DFT results

Crystal; Space group; Case; Method; DOS near E_F (about ±0.2 eV) [states/eV per atom]
intermetallic AgCuSn (001); I4/mmm; 18.9 Å thick film; r2SCAN; 0.301